Simulation summary

clean bixbyite In₂O₃(111) surface, B atom (in BCl2; bonded to 2 Cl, and to O of the surface) of reacted BCl3 (split into BCl2 (on O) and Cl (on In)), areal coverage of 0.56 per square nanometer
functional: r²SCAN+rVV10
remark: other products may be lower
bond length B-Cl: 1.76 Å
bond length B-O (to the surface): 1.35 Å
height above the adsorbate-free surface's top heavy atom: 1.5 Å